Simulation summary

Compound	Space group	Method	Result
CeBePuN₃	P2₁/m, #11	HSE06	calculated least direct gap 0.38 eV
pyrochlore Gd₂Sn₂O₇	-	r2SCAN	mean Bader charge (Gd) 2.20 e; mean Bader charge (Sn) 2.58 e; mean Bader charge (O) -1.37 e